{"formula": "tetragonal SiS2", "sg": "I-42d", "case": "-0.8% biaxial strain in the (100) plane", "xc": "PBEsol", "ΔE vs. the undeformed cell [meV per atom]": 0.651, "⟨σ∥⟩ (tension positive) [GPa]": -0.603}